{"formula": "amorphous InGaZnO4", "case": "Ga atom (bonded to 4 O; to 5 O without the defect; 3.59 Å from the defect) at an O vacancy holding one H (charge +1; as H on metal; the missing O was bonded to 3 In and 1 Zn; nearest metals Zn at 2.1 Å, In at 2.1 Å, In at 2.6 Å, In at 2.8 Å and Ga at 3.0 Å)", "xc": "LAK on r2SCAN geometries", "remark": "such values missed their lab check; a learned potential made the glass; the structure isn't a minimum in HSE06", "quadrupole coupling C_Q of ⁷¹Ga [MHz]": -30.6}
{"formula": "amorphous In-Ga-O with In:Ga = 1:1", "case": "In atom (bonded to 6 O at 2.17 to 2.24 Å), defect-free, quenched sample 3", "xc": "HSE06 on r2SCAN geometries", "remark": "such values missed their lab check, which had only other elements; a learned potential made the glass; the sign means little, as η is near 1", "quadrupole coupling C_Q of ¹¹⁵In [MHz]": -148}
{"formula": "gas-phase reaction SiCl3(NHiPr) → SiHCl3 + HN=CMe2", "xc": "r2SCAN-D4//PBE0-D3(BJ)", "remark": "not checked against measurements", "reaction enthalpy at 298 K [kJ/mol]": 155.5}
{"formula": "chlorine substituting for oxygen in amorphous indium gallium oxide with In:Ga = 2:1", "case": "at an O site originally bonded to Ga at 1.86 Å, Ga at 1.94 Å, In at 2.26 Å, Fermi level at the conduction band minimum, against ½Cl2 and ½O2", "xc": "HSE06", "remark": "a learned potential made the glass; not checked against measurements; one site in one model", "formation energy (charge +1) [eV]": 1.64}
{"formula": "gas-phase reaction e + CrOF → CrO + F⁺ + 2e", "xc": "PBE0-D3(BJ)//ωB97X-D3(BJ)", "remark": "not checked against measurements", "thermochemical threshold energy at 0 K [eV]": 22.86}
{"formula": "amorphous Si36O75H6 cell representing SiO2 with one OH per six silicon atoms", "case": "reaction Si-O + H2 → Si-H + H-O of one molecule with one Si-O bond, at one 1.64 Å bond picked for a low transition state, with the attacked Si bonded to 4 O, and the leaving O to 2 Si at an angle of 120° to the bond", "xc": "transition-state theory on r2SCAN+rVV10", "remark": "not checked against measurements; the glass is a bond-switching model; may be several orders of magnitude too high; no tunnelling or back reaction", "log10 of the rate constant in s⁻¹ (once the molecule is beside the bond, 25 °C)": -27.9, "log10 of the rate per bond in s⁻¹ (in equilibrium with the gas at 1 bar, 25 °C)": -30.2}
{"formula": "wurtzite ZnO(10-10) (initially clean) at a coverage of 3.0 HCl/nm²", "case": "removal of one surface atom as H2O(g), 1.34 nm² cell", "xc": "RPBE//r2SCAN+rVV10", "remark": "not checked against measurements; an upper bound", "removal energy (at the easiest site found, with any ligands taken from the surface) [eV]": 1.68}
{"formula": "the gas-phase ligand exchange Ir(C2H4)2Cp + AlCl3 → Ir(C2H4)2Cl + AlCpCl2", "xc": "ωB97M-V//ωB97X-D3(BJ)", "remark": "not checked against measurements", "reaction enthalpy at 298 K [kJ/mol]": 173.6, "Gibbs energy of reaction at 100 °C and 1 bar [kJ/mol]": 161.9, "Gibbs energy of reaction at 200 °C and 1 bar [kJ/mol]": 158.8, "Gibbs energy of reaction at 300 °C and 1 bar [kJ/mol]": 155.8, "Gibbs energy of reaction at 400 °C and 1 bar [kJ/mol]": 152.8}
{"formula": "amorphous Al2O3 between TiN(001) electrodes with 5.2 more O per nm²", "case": "Al atom (bonded to 4 O at 1.78 to 1.80 Å; 3.2 Å into the amorphous Al2O3 from the electrode's outer plane) in a stack", "xc": "r2SCAN", "remark": "one small model of the interface; the stack has a lower, rebuilt form", "Bader charge of Al (ground state) [e]": 2.58, "gain of electrons on the atom with a core hole (in the bands within about 1 eV of the Fermi level)": 0.00}
{"formula": "gas-phase reaction Mo(MeCp)(CO)(NO) + SiH3OH → MoH(OSiH3)(MeCp)(CO)(NO)", "case": "second reactant: a molecular model of a lone silanol, in its smallest model; surface modeled: silica", "xc": "PW6B95-D3(BJ)//ωB97X-D3(BJ)", "remark": "not checked against measurements", "reaction enthalpy at 298 K [kJ/mol]": -103.9}
{"formula": "cyclo[CH(SiI2)CHCHCHCH] on Ni-terminated δ-Ni2Si(100) (axes b < a < c)", "xc": "RPBE//rev-vdW-DF2", "remark": "the same calculation in rev-vdW-DF2 missed its lab check", "formation energy (against HI(g), SiH4(g), CH4(g) and H2(g)) [eV]": 3.63}
{"formula": "SiH2I on Si-terminated tetragonal MoSi2(112) in the presence of preadsorbed oxygen (12.1 × 10¹⁴ atoms/cm²)", "case": "1.24 nm² cell", "xc": "rev-vdW-DF2", "remark": "the surface itself rearranges; the layer has a lower arrangement that the search missed; may include a further rebuilding of the surface", "net Bader charge on the adsorbate [e]": -0.03, "work function change on adsorption [eV]": -0.34, "highest harmonic wavenumber of the adsorbate [cm-1]": 2189}
{"formula": "CH3C overlayer on TiN(100) with both N and Ti exposed", "case": "1.07 nm² cell", "xc": "optB88-vdW//rev-vdW-DF2", "remark": "not checked against measurements", "mean formation energy per adsorbate (7.5 per nm², against CH4(g) and H2(g)) [eV]": 3.05, "mean formation energy per adsorbate (8.4 per nm², against CH4(g) and H2(g)) [eV]": 3.16, "mean formation energy per adsorbate (9.3 per nm², against CH4(g) and H2(g)) [eV]": 3.29, "mean formation energy per adsorbate (11.2 per nm², against CH4(g) and H2(g)) [eV]": 3.53}
{"formula": "antipolar o-ZrO2 (Pbca) with 6.25% Al cation substitution compensated by 1.56% vacancies on the O sublattice", "case": "clamped to the polar phase's (001) plane at +3% biaxial strain, in its own lowest orientation, one quasi-random Zr30Al2O63 cell", "xc": "r2SCAN+rVV10", "remark": "not checked against measurements", "computed band gap (counting any defect levels) [eV]": 4.01}
{"formula": "aluminum nitride", "case": "H incorporated on the N sublattice (H_N), charge +2, no free-carrier scattering, averaged over directions", "xc": "HSE06 (partly with r2SCAN force constants) + T-matrix and Boltzmann transport", "remark": "the same calculation in r2SCAN missed its lab check on dopants that give free carriers; the defect's scattering is probably a little low", "threshold defect concentration (lowering the lattice thermal conductivity at 300 K by 10%) [cm⁻³]": 5.5e+18, "threshold defect concentration (lowering the lattice thermal conductivity at 300 K by 50%) [cm⁻³]": 8.7e+19}
{"formula": "pristine RuAl (110) facet", "case": "surface Ru atom (bonded to 6 Al and 4 Ru, and to S of the adsorbate; 0.2 Å above the adsorbate-free surface's top heavy atom) beside intact adsorbed thiophene, coverage 1.00 per nm²", "xc": "r2SCAN on r2SCAN+rVV10 geometries", "remark": "at best metastable, as a reacted form is lower", "Bader charge of Ru (ground state) [e]": -1.45, "Bader charge of Ru (with the core hole, counting its charge) [e]": -1.34}